* PbSi5C6 in Cm: GGA-PBEsol direction-averaged hole mass m_h (harmonic mean) 0.506 m₀
* Hf₃Si₃N₈ in #174, at the lattice parameters of Ge₃Si₃N₈: mBJ direction-averaged hole mass m_h (harmonic mean) 0.880 m₀
* LaNaO₂ in #166: MS2 direction-averaged hole mass m_h (harmonic mean) 1.187 m₀
* InSc₄YN₆ in #8, uniaxial [010] strain of -3%: DFT-LDA direction-averaged hole mass m_h (harmonic mean) 0.379 m₀